We ran r2SCAN+rVV10 on the (100) surface of CoCuAl [P21/m] (15.4 Å film) and found that its calculated electronic band gap is 0.00 eV.
When the (10-10) surface of Hf3AuCu2Zn3 [P-62m] (6.0 Å film) is calculated with HSE06 hybrid DFT, the calculated electronic band gap is 0.00 eV.